{"compound": "Mg2CdZn3Te6", "space_group": "P1", "method": "r²SCAN", "a-axis lattice constant [Å]": 4.436, "b lattice parameter [Å]": 7.302, "length of lattice vector c [Å]": 11.83}
{"compound": "V8Co", "space_group": "I4/mmm", "system": "(110) slab, 12.3 Å thick layer", "method": "PBEsol", "surface energy σ [J m-2]": 2.99}